{"formula": "a-In-Ga-Zn-O (In:Ga:Zn = 1:3:6) containing an O_i defect", "xc": "HISS", "remark": "a learned potential made the glass; not checked against measurements, and a related check on crystals missed", "standard deviation over sites of the transition level above valence band (0/-2) [eV]": 0.18}